Simulation summary

| formula | space group | case | functional | density of states N(E) averaged over approximately E_F ± 0.2 eV [states/eV per atom] | ⟨v_F⟩ [10⁵ m/s] |
|---|---|---|---|---|---|
| Au | Fm-3m | at 6 GPa | revPBE | 0.275 | 13.67 |